Simulation summary

compound	symmetry	functional	largest long-lived d-shell local moment in the paramagnetic state [μ_B]	maximum instantaneous local moment of a d shell [μ_B]	m*/m_band
nickel aluminum boride (Ni2AlB2)	Cmmm	PBEsol+DMFT	0.034	1.013	1.110